Calculated properties

r2SCAN meta-GGA gives Sn substituting for Ir (SnIr) in Ca5Ir3O12 (space group P-62m) (site fraction 1/6) a mean density of states in a window of roughly ±0.4 eV centred on E_F of 0.499 states/eV per atom.
DFT (PBEsol) gives a neutral Ti-on-Ta antisite (next to 12 Co, 2 Ta and 2 Ti) in TiTa2NbCo8 (space group Pmm2) (24-atom cell) a mean density of states in a window of roughly ±0.4 eV centred on E_F of 1.426 states/eV per atom, a spin polarisation near the Fermi level of -10.44 %, a total magnetic moment per cell of 5.192 Bohr magnetons and a largest atomic spin magnetic moment of 0.367 Bohr magnetons.
r2SCAN meta-GGA gives Mn4NiPd5Cu2 (space group I4/mmm) a mean density of states in a window of roughly ±0.4 eV centred on E_F of 0.325 states/eV per atom, a spin polarisation near the Fermi level of -23.93 % and a largest atomic spin magnetic moment of 4.070 Bohr magnetons.
r2SCAN+SOC predicts that neutral H in an interstitial position (H_i) in HfPdSn (space group P63mc) (36-atom host supercell) has a mean density of states in a window of roughly ±0.4 eV centred on E_F of 0.225 states/eV per atom.
r2SCAN+rVV10 predicts that Na substituting for Ca (NaCa) (8-fold site) in Ca3Ir2Si4 (space group C2/m) (site fraction 1/9) has a mean density of states in a window of roughly ±0.4 eV centred on E_F of 0.372 states/eV per atom.
r2SCAN+SOC predicts that SrAgAl6 (space group P4/mmm) has a mean density of states in a window of roughly ±0.4 eV centred on E_F of 0.256 states/eV per atom.
MS2 gives Mo2Mn3Fe (space group R-3m) (remark: doubtful: the average over energy may be far from the value at the Fermi level itself, and can even change the other way) a mean density of states in a window of roughly ±0.4 eV centred on E_F of 1.034 states/eV per atom.
r2SCAN meta-GGA predicts that neutral H in an interstitial position (H_i) in V6CrGe (space group Pm-3) (32-atom host supercell) has a mean density of states in a window of roughly ±0.4 eV centred on E_F of 0.836 states/eV per atom.
DFT-LDA gives Ru4Pt2CoNiAl8 (space group I4/mmm) a mean density of states in a window of roughly ±0.4 eV centred on E_F of 0.401 states/eV per atom, a spin polarisation near the Fermi level of -2.59 % and a largest atomic spin magnetic moment of 0.341 Bohr magnetons.
r2SCAN meta-GGA predicts that Cd substituting for Mg (CdMg) in MgPt5As (space group P4/mmm) (site fraction 1/4) has a mean density of states in a window of roughly ±0.4 eV centred on E_F of 0.421 states/eV per atom.
r2SCAN meta-GGA predicts that Tl substituting for In (TlIn) in Mg4Pd3In (space group P4/mmm) (12.5% Tl doping) has a mean density of states in a window of roughly ±0.4 eV centred on E_F of 0.320 states/eV per atom.
r2SCAN+rVV10 predicts that Co substituting for Ir (CoIr) in D019 MoIr3 (site fraction 1/18) has a mean density of states in a window of roughly ±0.4 eV centred on E_F of 0.634 states/eV per atom.
r2SCAN meta-GGA gives a neutral Y-on-Mg antisite (site 2 of 2) in Mg6YTi (space group P4/mmm) (32-atom cell) a mean density of states in a window of roughly ±0.4 eV centred on E_F of 0.635 states/eV per atom, a spin polarisation near the Fermi level of -1.94 %, a total magnetic moment per cell of 9.287 Bohr magnetons and a largest atomic spin magnetic moment of 1.725 Bohr magnetons.
HSEsol predicts that vanadium substituting for W (next to 6 S) in NbW3S6Se2 (space group Imm2) (site fraction 1/6) has a mean density of states in a window of roughly ±0.4 eV centred on E_F of 0.240 states/eV per atom.
AM05 predicts that CrPd5Ru3 (space group Imm2) has a mean density of states in a window of roughly ±0.4 eV centred on E_F of 1.087 states/eV per atom.
r2SCAN+D3(BJ) gives Al substituting for Zn (site 3 of 3) in CaZn11 (space group I41/amd) (1 in 22) a mean density of states in a window of roughly ±0.4 eV centred on E_F of 0.193 states/eV per atom.
optB88-vdW gives CaHf4S8 (space group R-3m) a mean density of states in a window of roughly ±0.4 eV centred on E_F of 0.327 states/eV per atom.
DFT (PBEsol) gives a neutral native Au interstitial (Au_i) in LaYAuZn (space group P4mm) (32-atom host supercell) a mean density of states in a window of roughly ±0.4 eV centred on E_F of 0.813 states/eV per atom.
optB88-vdW gives a neutral La vacancy defect (VLa) (next to 2 As and 4 Se) in La8As3Se5 (space group R-3m) (32-atom host supercell) a mean density of states in a window of roughly ±0.4 eV centred on E_F of 0.459 states/eV per atom.
GFN1-xTB (tight binding) gives HfZr15S8 (space group P3m1) (remark: doubtful: the cell isn't fully relaxed) a mean density of states in a window of roughly ±0.4 eV centred on E_F of 4.129 states/eV per atom.
HSE06 hybrid DFT gives β-MoGe2 (space group I4/mmm) (remark: doubtful: the average over energy may be far from the value at the Fermi level itself, and can even change the other way) a mean density of states in a window of roughly ±0.4 eV centred on E_F of 0.113 states/eV per atom.
HSEsol gives a neutral Si vacancy defect (VSi) in Pd5Si (space group Cmcm) (36-atom host supercell) a mean density of states in a window of roughly ±0.4 eV centred on E_F of 0.491 states/eV per atom.
r2SCAN meta-GGA gives a neutral Al vacancy in Mg4Au5Al (space group P4/mmm) (40-atom cell) a mean density of states in a window of roughly ±0.4 eV centred on E_F of 0.258 states/eV per atom.
HSEsol predicts that dizirconium carbide (space group P-3m1) has a mean density of states in a window of roughly ±0.4 eV centred on E_F of 0.503 states/eV per atom.
DFT (PBEsol) predicts that Ir3Rh3Pt2Al8 (space group Fmm2) has a mean density of states in a window of roughly ±0.4 eV centred on E_F of 0.267 states/eV per atom, a Γ-point frequency of the computational cell's topmost phonon branch of 342.8 1/cm and a mixing energy relative to Rh3PtAl4 and Ir3PtAl4 in the Pmmm structure of 1.205 meV per atom.
BEEF-vdW gives Hf substituting for Np (HfNp) in NaCl-type neptunium nitride (site fraction 1/16) a mean density of states in a window of roughly ±0.4 eV centred on E_F of 1.815 states/eV per atom, a spin polarisation near the Fermi level of 68.39 %, a total magnetic moment per cell of 47.33 Bohr magnetons and a largest atomic spin magnetic moment of 3.226 Bohr magnetons.
HISS gives Ge substituting for Si (GeSi) (4-fold site) in Ca2Ni4AlSi3 (space group C222) (site fraction 1/9) (remark: doubtful: it relaxed to a cell whose proportions differ from the given one's by over 8%) a mean density of states in a window of roughly ±0.4 eV centred on E_F of 0.389 states/eV per atom.
BEEF-vdW gives Ga substituting for Pt (GaPt) in Fe4Pt (space group I4/m) (site fraction 1/5) a mean density of states in a window of roughly ±0.4 eV centred on E_F of 0.725 states/eV per atom, a spin polarisation near the Fermi level of -47.02 %, a total magnetic moment per cell of 54.32 Bohr magnetons and a largest atomic spin magnetic moment of 2.694 Bohr magnetons.
rev-vdW-DF2 predicts that a neutral Se vacancy defect (VSe) (site 4 of 4) in NbMo3Se8 (space group P-6m2) (36-atom host supercell) has a mean density of states in a window of roughly ±0.4 eV centred on E_F of 0.302 states/eV per atom.
DFT (PBEsol) predicts that a neutral vanadium antisite on the In site (site 2 of 2) in VIn2AlO6 (space group R3) (40-atom host supercell) has a mean density of states in a window of roughly ±0.4 eV centred on E_F of 0.372 states/eV per atom, a spin polarisation near the Fermi level of 98.54 %, a total magnetic moment per cell of 9.991 Bohr magnetons and a largest atomic spin magnetic moment of 1.615 Bohr magnetons.
DFT (PBEsol) predicts that Pd substituting for Mo (PdMo) in WC-type molybdenum monocarbide (site fraction 1/18) has a mean density of states in a window of roughly ±0.4 eV centred on E_F of 0.288 states/eV per atom.
DFT (PBEsol) predicts that Au substituting for Ru (AuRu) (site 2 of 3) in La2Ru5Si4 (space group Fmmm) (5% Au doping) has a mean density of states in a window of roughly ±0.4 eV centred on E_F of 0.408 states/eV per atom.